Calculated properties

According to r2SCAN with spin–orbit coupling, holes in SrCaCr$_2$O$_8$ in I-4m2 (remark: The holes are so heavy that they may hop rather than move in bands, which the calculation assumes) has a Seebeck coefficient at 300 K and a carrier concentration of 1e+18 cm⁻³ of 754 μV K⁻¹, a Seebeck coefficient at 300 K and a carrier concentration of 1e+19 cm⁻³ of 556 μV K⁻¹, a Seebeck coefficient at 300 K and a carrier concentration of 1e+20 cm⁻³ of 360 μV K⁻¹ and a Seebeck coefficient at 300 K and a carrier concentration of 1e+21 cm⁻³ of 186 μV K⁻¹.
At the r2SCAN with spin–orbit coupling level, holes in HgSO$_4$ in Pmn2$_1$ shows a Seebeck coefficient at 300 K and a carrier concentration of 1e+18 cm⁻³ of 702 μV K⁻¹, a Seebeck coefficient at 300 K and a carrier concentration of 1e+19 cm⁻³ of 504 μV K⁻¹, a Seebeck coefficient at 300 K and a carrier concentration of 1e+20 cm⁻³ of 308 μV K⁻¹ and a Seebeck coefficient at 300 K and a carrier concentration of 1e+21 cm⁻³ of 127 μV K⁻¹.
At the HSE06 with spin–orbit coupling level, electrons in Ca$_2$Ta$_2$O$_7$ in Fd-3m shows a Seebeck coefficient at 300 K and a carrier concentration of 1e+18 cm⁻³ of -534 μV K⁻¹, a Seebeck coefficient at 300 K and a carrier concentration of 1e+19 cm⁻³ of -338 μV K⁻¹, a Seebeck coefficient at 300 K and a carrier concentration of 1e+20 cm⁻³ of -164 μV K⁻¹ and a Seebeck coefficient at 300 K and a carrier concentration of 1e+21 cm⁻³ of -73 μV K⁻¹.
According to r2SCAN with spin–orbit coupling, holes in TlSbP$_2$S$_6$ in P2$_1$ has a Seebeck coefficient at 300 K and a carrier concentration of 1e+18 cm⁻³ of 655 μV K⁻¹, a Seebeck coefficient at 300 K and a carrier concentration of 1e+19 cm⁻³ of 457 μV K⁻¹, a Seebeck coefficient at 300 K and a carrier concentration of 1e+20 cm⁻³ of 267 μV K⁻¹ and a Seebeck coefficient at 300 K and a carrier concentration of 1e+21 cm⁻³ of 92 μV K⁻¹.
According to HSE06 with spin–orbit coupling, electrons in BiAsSe$_3$ in P2$_1$/m has a Seebeck coefficient at 300 K and a carrier concentration of 1e+18 cm⁻³ of -362 μV K⁻¹, a Seebeck coefficient at 300 K and a carrier concentration of 1e+19 cm⁻³ of -188 μV K⁻¹, a Seebeck coefficient at 300 K and a carrier concentration of 1e+20 cm⁻³ of -102 μV K⁻¹ and a Seebeck coefficient at 300 K and a carrier concentration of 1e+21 cm⁻³ of -23 μV K⁻¹.
According to HSE06 with spin–orbit coupling, holes in CaZnAs in C2/m has a Seebeck coefficient at 300 K and a carrier concentration of 1e+18 cm⁻³ of 465 μV K⁻¹, a Seebeck coefficient at 300 K and a carrier concentration of 1e+19 cm⁻³ of 269 μV K⁻¹, a Seebeck coefficient at 300 K and a carrier concentration of 1e+20 cm⁻³ of 94 μV K⁻¹ and a Seebeck coefficient at 300 K and a carrier concentration of 1e+21 cm⁻³ of 30 μV K⁻¹.
At the HSE06 with spin–orbit coupling level, electrons in PtS$_2$ in R-3m shows a Seebeck coefficient at 300 K and a carrier concentration of 1e+18 cm⁻³ of -552 μV K⁻¹, a Seebeck coefficient at 300 K and a carrier concentration of 1e+19 cm⁻³ of -356 μV K⁻¹, a Seebeck coefficient at 300 K and a carrier concentration of 1e+20 cm⁻³ of -172 μV K⁻¹ and a Seebeck coefficient at 300 K and a carrier concentration of 1e+21 cm⁻³ of -75 μV K⁻¹.
At the HSE06 with spin–orbit coupling level, electrons in YSe$_2$ in P2$_1$/c shows a Seebeck coefficient at 300 K and a carrier concentration of 1e+18 cm⁻³ of -372 μV K⁻¹, a Seebeck coefficient at 300 K and a carrier concentration of 1e+19 cm⁻³ of -188 μV K⁻¹ and a Seebeck coefficient at 300 K and a carrier concentration of 1e+20 cm⁻³ of -54 μV K⁻¹.
At the r2SCAN with spin–orbit coupling level, holes in ZrMoO$_5$ in C2/c shows a Seebeck coefficient at 300 K and a carrier concentration of 1e+18 cm⁻³ of 690 μV K⁻¹, a Seebeck coefficient at 300 K and a carrier concentration of 1e+19 cm⁻³ of 492 μV K⁻¹, a Seebeck coefficient at 300 K and a carrier concentration of 1e+20 cm⁻³ of 293 μV K⁻¹ and a Seebeck coefficient at 300 K and a carrier concentration of 1e+21 cm⁻³ of 84 μV K⁻¹.
According to r2SCAN with spin–orbit coupling, electrons in SrCa$_5$S$_6$ in C2/m has a Seebeck coefficient at 300 K and a carrier concentration of 1e+18 cm⁻³ of -502 μV K⁻¹, a Seebeck coefficient at 300 K and a carrier concentration of 1e+19 cm⁻³ of -306 μV K⁻¹, a Seebeck coefficient at 300 K and a carrier concentration of 1e+20 cm⁻³ of -130 μV K⁻¹ and a Seebeck coefficient at 300 K and a carrier concentration of 1e+21 cm⁻³ of -30 μV K⁻¹.
At the HSE06 with spin–orbit coupling level, holes in TlPd$_3$O$_4$ in Fm-3m shows a Seebeck coefficient at 300 K and a carrier concentration of 1e+18 cm⁻³ of 608 μV K⁻¹, a Seebeck coefficient at 300 K and a carrier concentration of 1e+19 cm⁻³ of 410 μV K⁻¹, a Seebeck coefficient at 300 K and a carrier concentration of 1e+20 cm⁻³ of 220 μV K⁻¹ and a Seebeck coefficient at 300 K and a carrier concentration of 1e+21 cm⁻³ of 79 μV K⁻¹.
At the r2SCAN with spin–orbit coupling level, holes in ordered Sc$_{0.5}$Al$_{0.5}$N in Pmc2$_1$ shows a Seebeck coefficient at 300 K and a carrier concentration of 1e+18 cm⁻³ of 544 μV K⁻¹, a Seebeck coefficient at 300 K and a carrier concentration of 1e+19 cm⁻³ of 347 μV K⁻¹, a Seebeck coefficient at 300 K and a carrier concentration of 1e+20 cm⁻³ of 167 μV K⁻¹ and a Seebeck coefficient at 300 K and a carrier concentration of 1e+21 cm⁻³ of 87 μV K⁻¹.